First-principles data

## SrSeF6 in R-3m
r2SCAN results
remark: has imaginary modes
high-frequency dielectric constant ε∞: 2.74
real part of the refractive index: 1.65
birefringence: 0.075
reflectivity below the band gap: 0.061
αe: 9.44 Å³ per formula unit
highest longitudinal-optic (LO) polar mode frequency: 542 cm⁻¹

## LiDyO2 in P21/c
HSE06 results
high-frequency dielectric constant ε∞: 3.33
real part of the refractive index: 1.83
birefringence: 0.026
reflectivity below the band gap: 0.085
αe: 5.40 Å³ per formula unit

## TiP2S6 in R3
HSE06 results
high-frequency dielectric constant ε∞: 6.64
real part of the refractive index: 2.58
birefringence: 0.567
reflectivity below the band gap: 0.194
αe: 31.0 Å³ per formula unit

## hexagonal perovskite Ba5Nb4O15
HSE06 results
high-frequency dielectric constant ε∞: 4.38
real part of the refractive index: 2.09
birefringence: 0.121
reflectivity below the band gap: 0.125
αe: 43.7 Å³ per formula unit

## CsCu2ICl2 in P21/m
HSE06 results
high-frequency dielectric constant ε∞: 3.44
real part of the refractive index: 1.85
birefringence: 0.077
reflectivity below the band gap: 0.089
αe: 17.6 Å³ per formula unit

## SrSnWO6 in P-31c
HSE06 results
high-frequency dielectric constant ε∞: 3.67
real part of the refractive index: 1.92
birefringence: 0.275
reflectivity below the band gap: 0.099
αe: 14.7 Å³ per formula unit

## MnTiSnO6 in P42nm
HSE06 results
high-frequency dielectric constant ε∞: 5.87
real part of the refractive index: 2.42
birefringence: 0.160
reflectivity below the band gap: 0.173
αe: 14.1 Å³ per formula unit

## RbGeB3O7 in Pna21
HSE06 results
high-frequency dielectric constant ε∞: 2.41
real part of the refractive index: 1.55
birefringence: 0.037
reflectivity below the band gap: 0.047
αe: 11.9 Å³ per formula unit

## Cr4V2O9 in P-3c1
HSE06 results
high-frequency dielectric constant ε∞: 5.42
real part of the refractive index: 2.33
birefringence: 0.008
reflectivity below the band gap: 0.159
αe: 21.1 Å³ per formula unit

## KNd2NbO6 in C2/m
r2SCAN results
high-frequency dielectric constant ε∞: 3.87
ionic dielectric constant: 9.59
real part of the refractive index: 1.97
birefringence: 0.038
reflectivity below the band gap: 0.106
αe: 17.7 Å³ per formula unit

## CuMg30AlO32 in P4/mmm
r2SCAN results
high-frequency dielectric constant ε∞: 3.08
ionic dielectric constant: 7.44
real part of the refractive index: 1.75
birefringence: 0.002
reflectivity below the band gap: 0.075
αe: 58.0 Å³ per formula unit

## NASICON-type LiZr2(PO4)3 in R-3c
r2SCAN results
remark: has imaginary modes
high-frequency dielectric constant ε∞: 2.89
real part of the refractive index: 1.70
birefringence: 0.010
reflectivity below the band gap: 0.067
αe: 22.8 Å³ per formula unit
highest longitudinal-optic (LO) polar mode frequency: 1244 cm⁻¹